Within r2SCAN meta-GGA, interstitial N complexed with interstitial N in GaN (charge +2, Cs symmetry, atom: the other of the defect's two N, with 2 N and 1 Ga as neighbours) (remark: the defect has a further local mode, which wasn't calculated) is found to have an Einstein frequency along the stiffest axis (all other atoms fixed) of 1156 cm^-1, a middle principal Einstein frequency of the atom with the rest of the lattice held fixed of 997 cm^-1 and a lowest principal Einstein frequency of the atom with the rest of the lattice held fixed of 412 cm^-1.